Computed values

Q: What does PET-OMat-S (machine-learned potential) give for Si3C [Imm2]?
A: The lowest zone-center optical phonon frequency (negative if imaginary) is 96.25 cm⁻¹.

Task: estimate the PBEsol result for InNbZr$_{2}$ [P4/mmm, tetragonal].
Answer: lowest zone-center optical phonon frequency (negative if imaginary) 132.0 cm⁻¹, phonon-limited basal-plane resistivity at 300 K 33.45 μΩ-cm, c-axis resistivity due to electron-phonon scattering at 300 K 101.5 μΩ-cm, λ$_{ep}$ 0.764 and average distance an electron travels between collisions at 300 K 2.789 nm

Q: What does MACE-MPA-0 (machine-learned potential) give for SrIrRh [Imma]?
A: The lowest zone-center optical phonon frequency (negative if imaginary) is 70.70 cm⁻¹.

Task: estimate the BEEF-vdW result for HgGeSb$_{2}$ [R$\bar{3}$m, rhombohedral].
Answer: lowest zone-center optical phonon frequency (negative if imaginary) 55.70 cm⁻¹